| Compound | Symmetry | Case | Method | Strain normal to the (0001) plane [%] |
|---|---|---|---|---|
| calcite-type GaBO3 | R-3c | +1.5% biaxial strain in the (0001) plane | DFT (PBE) | -1.063 |
| CdPbSSe | R3m | -1.5% biaxial strain in the (0001) plane | r2SCAN+rVV10 | 1.085 |
| Li8VO6 | R-3 | -1% biaxial strain in the (0001) plane | DFT (PBE) | 0.660 |
| Pb2TlCsF6 | R3 | +1% biaxial strain in the (0001) plane | DFT (PBE) | -1.349 |
| In2Ga2SSe3 | P3m1 | +1% biaxial strain in the (0001) plane | r2SCAN+D3(BJ) | -0.729 |
| Ge2Si3C3Sn2 | R3m | +0.8% biaxial strain in the (0001) plane | DFT (PBE) | -0.254 |
| Na3As-type Li3P | - | +3% biaxial strain in the (0001) plane | DFT (PBEsol) | -0.178 |
| ordered Cd0.5Hg0.5ZrS3 | R32 | -0.8% biaxial strain in the (0001) plane | DFT (PBEsol) | 1.095 |